Q: What does r2SCAN give for V4ZnGeC2 (P-6m2)?
A: The minimum V–C interatomic distance is 2.00 Å, the minimum V–Ge interatomic distance is 2.61 Å and the minimum V–Zn interatomic distance is 2.74 Å.

Q: What does r2SCAN+U+rVV10 shifted to the HSE06 gap give for MnPmCsBr₆ (P312)?
A: The long-wavelength refractive index is 1.74, the electronic contribution to the dielectric constant is 3.04, the real refractive index (589 nm) is 1.78, the long-wavelength birefringence is 0.016, the birefringence value (Δn) at λ = 589 nm is 0.019 and the Vd is 29.

Q: What does r2SCAN+U give for CoBi₂O₆ (P321)?
A: The oxygen 2p occupation number per atom is 4.9 and the occupied O 2p band center relative to the Fermi level is -3.56 eV.

Task: estimate the r2SCAN+U result for NpRb₃F₇ (Cm).
Answer: mean atomic volume 21.4 Å^3/atom